First-principles data

We ran r2SCAN on SrCoMnN2 (Pmmn) (remark: the magnetic order is undecided) and found that its magnetic moment is 0.45 μB/atom.